Q: What does r2SCAN give for Ni3Pt [Cmcm]?
A: The Fermi-level DOS projected onto Ni 3d orbitals (per eV per Ni atom) is 1.17 and the Fermi-level DOS projected onto Pt 5d orbitals (per eV per Pt atom) is 0.57.

Task: estimate the r2SCAN result for Sc4Ir2Cu3 [P-3m1].
Answer: Fermi-level DOS projected onto Sc 3d orbitals (per eV per Sc atom) 0.56, Fermi-level DOS projected onto Ir 5d orbitals (per eV per Ir atom) 0.21 and Fermi-level DOS projected onto Cu 3d orbitals (per eV per Cu atom) 0.086

Task: estimate the r2SCAN+rVV10 result for Y4Bi3Sb [P2/c].
Answer: Fermi-level DOS projected onto Y 4d orbitals (per eV per Y atom) 0.14, Fermi-level DOS projected onto Bi 6s orbitals (per eV per Bi atom) 0.00, Fermi-level DOS projected onto Bi 6p orbitals (per eV per Bi atom) 0.083, Fermi-level DOS projected onto Sb 5s orbitals (per eV per Sb atom) 0.00 and Fermi-level DOS projected onto Sb 5p orbitals (per eV per Sb atom) 0.069

Q: What does r2SCAN give for Sc3GaB4 [Pmmm]?
A: The Fermi-level DOS projected onto Sc 3d orbitals (per eV per Sc atom) is 0.49, the Fermi-level DOS projected onto Ga 4s orbitals (per eV per Ga atom) is 0.012, the Fermi-level DOS projected onto Ga 4p orbitals (per eV per Ga atom) is 0.13 and the Fermi-level DOS projected onto B 2p orbitals (per eV per B atom) is 0.12.

Q: What does r2SCAN give for VWCr2 [F-43m]?
A: The Fermi-level DOS projected onto V 3d orbitals (per eV per V atom) is 0.76, the Fermi-level DOS projected onto W 5d orbitals (per eV per W atom) is 0.54 and the Fermi-level DOS projected onto Cr 3d orbitals (per eV per Cr atom) is 0.69.

Task: estimate the r2SCAN result for Co3ZnAl4 [P4/mmm].
Answer: Fermi-level DOS projected onto Co 3d orbitals (per eV per Co atom) 0.32, Fermi-level DOS projected onto Zn 3d orbitals (per eV per Zn atom) 0.007 and Fermi-level DOS projected onto Al 3p orbitals (per eV per Al atom) 0.11

Task: estimate the r2SCAN result for Co2Zn [I4/mmm].
Answer: Fermi-level DOS projected onto Co 3d orbitals (per eV per Co atom) 0.99 and Fermi-level DOS projected onto Zn 3d orbitals (per eV per Zn atom) 0.021

Q: What does r2SCAN give for MgZrPt2Bi2 [I-42d]?
A: The Fermi-level DOS projected onto Zr 4d orbitals (per eV per Zr atom) is 0.097, the Fermi-level DOS projected onto Pt 5d orbitals (per eV per Pt atom) is 0.007, the Fermi-level DOS projected onto Bi 6s orbitals (per eV per Bi atom) is 0.003 and the Fermi-level DOS projected onto Bi 6p orbitals (per eV per Bi atom) is 0.012.